DFT results

## orthorhombic RaMg₂S₂O (Immm)
r2SCAN results
lowest Γ-point phonon frequency excluding acoustic modes (imaginary reported as negative): -76.42 cm^-1
average ε_∞: 4.369
long-wavelength index of refraction (isotropic average): 2.090

## hexagonal ZrAu₂Al (P6₃/mmc)
rev-vdW-DF2 results
density of electronic states g(E) within roughly 0.2 eV on either side of the Fermi level: 0.526 states/eV per atom

## rhombohedral LaTlS₂ (R3m)
PET-OMAD-S (machine-learned potential) results
volume: 27.9 Å³/atom

## hexagonal FeSi (P6/mmm)
r2SCAN results
remark: doubtful
spin polarization around the Fermi energy: -37.96 %

## orthorhombic Ti₃MoIr₂ (Cmmm), +1% biaxial strain in the (001) plane, other dimensions held
OFR2 results
density of electronic states g(E) within roughly 0.2 eV on either side of the Fermi level: 0.409 states/eV per atom
E_strained − E_unstrained: 4.140 meV atom⁻¹
average in-plane stress (σ_xx + σ_yy)/2 (tensile > 0): 5.070 GPa

## 1T-HfSe₂, +1.6% uniaxial strain along [1-100]
rev-vdW-DF2 results
volume: 25.1 Å³/atom

## monoclinic SrRuO₄F (C2/m)
PBEsol results
mean distance between the strontium site and the 6 closest atoms: 2.492 Å

## rhombohedral KReCl₆ (R-3)
PET-OMat-S (machine-learned potential) results
remark: doubtful: it relaxed to a cell whose proportions differ from the given one's by over 8%
volume: 29.9 Å³/atom

## tetragonal Zn₃S₂Te (I-4m2), +1.2% biaxial strain in the (001) plane
PBEsol results
E_strained − E_unstrained: 1.220 meV atom⁻¹
average in-plane stress (σ_xx + σ_yy)/2 (tensile > 0): 0.957 GPa

## CsKScBiTe4 (P2/m)
DD-RSH-CAM results
calculated minimum direct band gap: 2.232 eV

## trigonal Ga₃Al₃P₂As₄ (P3m1)
LDA results
remark: doubtful: it includes the strain energy of another functional's geometry
heat of formation: -0.41 eV/atom

## orthorhombic LaGe₅ (Immm), +1.5% biaxial strain in the (100) plane
PBEsol results
remark: without LO-TO splitting
highest Γ-point phonon frequency: 207 cm^-1

## orthorhombic WMo₂Al (Ama2)
HSE06 results
density of electronic states g(E) within roughly 0.2 eV on either side of the Fermi level: 0.373 states/eV per atom

## monoclinic GaIn₂B₂N₅ (Cm)
MACE-MPA-0 (machine-learned potential) results
volume: 10.3 Å³/atom

## CdZn3SeTe3 (Amm2), +1% biaxial strain in the (010) plane, other dimensions held
HSE06 results
calculated minimum direct band gap: 1.702 eV

## orthorhombic CaAuAs (Amm2)
LDA results
density of electronic states g(E) within roughly 0.4 eV on either side of the Fermi level: 0.264 states/eV per atom

## trigonal ZrMoSe₃Te (P3m1)
BEEF-vdW results
incompressibility: 19 GPa

## tetragonal KGaSe₂ (I-42d)
LDA results
CBM effective mass: 0.25 m0

## K2ThSnS4 (P2/m)
OFR2 results
volume: 27.2 Å³/atom

## rhombohedral LaCoH₆ (R-3m)
PBEsol+DMFT results
long-time d-shell moment in the paramagnet (maximum over sites): 0.035 Bohr magnetons
maximum instantaneous local moment of a d shell: 1.231 Bohr magnetons

## orthorhombic ordered AlAs₀.₂Sb₀.₈ (Imm2), on the lattice of Ga5AsSb4
HSE06 results
calculated bandgap: 1.55 eV

## CuBi2CrO6 (C2/m)
PBEsol results
magnetic moment: 0.10 μ_B/atom

## LaGe2 (I41/amd), on the lattice of LaSi2
PBEsol results
lowest Γ-point phonon frequency excluding acoustic modes (imaginary reported as negative): 63.23 cm^-1
basal-plane ρ_e-ph at room temperature: 35.85 micro-ohm cm
c-axis resistivity due to electron-phonon scattering at room temperature: 30.00 micro-ohm cm
λ_ep: 0.768
300 K electron mean free path: 4.221 nm
lab value: unstrained LaGe2 (phase not stated): resistivity 87 μΩ cm (298 K)

## triclinic Mg₄ZnCdSe₆ (P1)
PBEsol results
heat of formation: -1.01 eV/atom